At the PBEsol on HSE06 geometries level, the complex formed by a gallium-on-silicon substitution and an oxygen-on-carbon substitution in 4H-CSi (4H polytype, charge 0, spin 1/2, on the hexagonal site of Si and the quasi-cubic site of C, about C1 symmetry, nucleus: Si with 4 C at 1.84 to 1.89 Å, 3.15 Å from the atom with the most spin) (remark: the isotropic part lacks core polarization) shows an isotropic ²⁹Si hyperfine coupling a of -75.0 MHz and an axial ²⁹Si hyperfine coupling b (A∥ = a + 2b) of -1.32 MHz. At the PBEsol on HSE06 geometries level, the complex formed by gold on a lattice site and a vanadium interstitial in Si (charge -1, spin 3/2, about C3v symmetry, nucleus: Si with 4 Si at 2.32 to 2.36 Å, 4.81 Å from the atom with the most spin, mean of 3 alike) (remark: sensitive to the k-mesh; the isotropic part lacks core polarization) shows an isotropic ²⁹Si hyperfine coupling a of -17.0 MHz and an axial ²⁹Si hyperfine coupling b (A∥ = a + 2b) of -0.64 MHz.